DFT results

DFT (r2SCAN) predicts that interstitial hydrogen in amorphous InGaZnO4 (mean over O sites bonded to 3 In + 1 Zn) (remark: a learned potential made the glass; not checked against measurements) has an energy relative to the average O site (charge +1) of 0.16 eV.